We ran PBEsol on hexagonal Ag3ZnIn3 (P6_3/mmc) and found that its DOS within ~0.4 eV of E_F is 0.315 states/eV per atom. When the (10-10) surface of hexagonal Ti3Ni3Ge2Si (P-62m) (10.7 Å thick layer) is calculated with r2SCAN, the mean nearest-neighbour (NN) spacing is 2.432 Å, the film thickness measured between the outermost atomic centers is 9.398 Å and the shortest interatomic distance is 2.321 Å. When an In_Ge center in rhombohedral CaB2GeO6 (R-3) (1 out of 4) is calculated with r2SCAN, the lattice parameter along the a axis is 4.755 Å, the c-axis length is 15.91 Å, the mean distance between the dopant and its 6 nearest neighbours is 2.116 Å and the relative variation of the volume per atom is 3.829 %. When In substituting for Ag in AgAlTe2 (I-42d) (1 in 8) is calculated with PBEsol, the energy of substitution is 1.29 eV. We ran PBEsol on tetragonal hafnium germanate (I4_1/amd) and found that its density is 7.586 g/cm^3 and its c-axis length is 6.242 Å. We ran PET-OMat-S (machine-learned potential) on orthorhombic Cd3HgSe2S2 (Amm2) and found that its isotropic shear modulus μ (Hill approximation) is 15.90 GPa, its Young's modulus (Voigt–Reuss–Hill average) is 42.92 GPa, its highest Γ-point phonon frequency of the simulation cell is 249.3 cm-1, its energy of mixing ΔE_mix (reference states: Cd3HgS4 and Cd3HgSe4, both in space group Amm2) is 5.393 meV atom⁻¹, its Hill-averaged Poisson ratio is 0.350 and its polycrystalline longitudinal elastic wave velocity v_l is 3.507 km/s. When Au7Ag2In2 (C2/m) is calculated with PET-OMAD-S (machine-learned potential), the lowest ω_opt(Γ) (< 0 if imaginary) is 28.36 cm-1. We ran r2SCAN on V5Tl (Cmmm) and found that its DOS within ~0.4 eV of E_F is 0.834 states/eV per atom. When the (11-20) surface of trigonal Mn2Fe5Co (P3m1) (4.9 Å thick layer) is calculated with HISS (remark: doubtful: the cells may differ in a second way, such as a distortion that only some of them made, so their differences needn't come from the stated change), the DOS within ~0.2 eV of E_F is 0.156 states/eV per atom, the electron spin polarization in an energy window around E_F is 40.03 % and the highest spin moment of any atom is 4.064 μ_B. When a Te_Bi center (8-fold site) in orthorhombic Ba2ZnBi2 (Cmc2_1) (1 out of 12) is calculated with HSE06, the calculated maximum bandgap in the neighbourhood of the Fermi energy is 0.296 eV and the calculated HOMO-LUMO gap is 0.000 eV. We ran r2SCAN+D3(BJ) on a Bi_Ti center in orthorhombic magnesium orthotitanate (Pbam) (1 out of 4) and found that its calculated HOMO-LUMO gap is 0.000 eV. When rubidium at the potassium position in ThNa2K2O4 (#12) (1 in 6) is calculated with HSE06, the energy of substitution is 0.18 eV. When the (110) surface of Hf4PdCu (P4/mmm) (6.7 Å film) is calculated with N12, the E_vac − E_F is 3.59 eV. When the (010) surface of monoclinic ordered InP0.5As0.5 (Cm) (4.2 Å thick layer) is calculated with HSE12 (remark: doubtful: it includes the strain energy of another functional's geometry), the surface energy per unit area is 0.50 J/m^2. We ran HSE06 on triclinic InGaTeS5 (P1) (remark: doubtful: it includes the strain energy of another functional's geometry) and found that its energy of mixing ΔE_mix (reference states: In2TeS5 and Ga2TeS5, both in space group P1) is -0.113 meV atom⁻¹. When an In_Ge center in LiNbO3-type zinc metagermanate (R3c) (1 out of 8) is calculated with r2SCAN, the calculated maximum bandgap in the neighbourhood of the Fermi energy is 2.413 eV and the calculated HOMO-LUMO gap is 0.000 eV.